Simulation summary

With PET-MAD-S 1.6 (machine-learned potential), we obtain for the (11-20) surface plane of CdHgSSe [P3m1] (slab thickness = 6.3 Å) a surface energy of 0.3 J/m².
Calculations on Pd_Pt in Ir7Pt [Cmmm] (1 in every 4 substituted) with DFT-PBEsol yield a density of states within about 0.4 eV of the Fermi level of 1.022 states/eV per atom.
Calculations on the (110) surface plane of vacancy-ordered double perovskite Cs2PtBr6 [Fm-3m] (slab thickness = 15.6 Å) with DFT-PBE yield a surface energy of 0.1 J/m².
With DFT (LDA), we obtain for O_N in In4NPAs2 [P1] (1 in every 4 substituted) (remark: doubtful: the average over energy may be far from the value at the Fermi level itself, and can even change the other way) a density of states within about 0.4 eV of the Fermi level of 0.102 states/eV per atom.
Calculations on zincblende BP with DFT-HSE06 yield a calculated widest gap near the Fermi level of 1.974 eV and a calculated gap between filled and empty levels of 1.974 eV. As measured, BP (F-43m) has a band gap of 2.0 eV (adamantine, 300 K).
With DFT-r2SCAN, we obtain for a neutral Mo-on-W antisite in a sheet of WMoS4 (36-atom cell) an ionization potential of 6.0 eV.
With DFT-r2SCAN, we obtain for Rb2SnClI5 [I4mm] a volume of 43 Å³ per atom.
Calculations on the (11-20) surface plane of AgAl3 [P-6m2] (slab thickness = 10.1 Å) with DFT (LDA) (remark: doubtful: it includes the strain energy of another functional's geometry) yield a surface energy of 1.2 J/m².
Calculations on TiNbCN [R3m] with DFT-PBEsol yield a lattice constant a of 3.060 Å, a lattice constant c of 15.11 Å, a density of 6.782 g/cm³, a mean distance to the nearest neighbour of 2.146 Å and a shortest distance between two atoms of 2.118 Å.
With vdW-DF-C09, we obtain for a sheet of α-TiNBr (1L) an ionization potential of 6.1 eV.
Calculations on In_Ge (site 3 of 4) in Ge4STe3 [Pm] (+4.5% biaxial strain in the (010) plane ({11-20} of the parent hexagonal lattice), 25% In doping) with rev-vdW-DF2 yield a calculated gap between filled and empty levels of 0.000 eV.
Calculations on AlBN2 [P-4m2] with revPBE yield a volume of 8 Å³ per atom.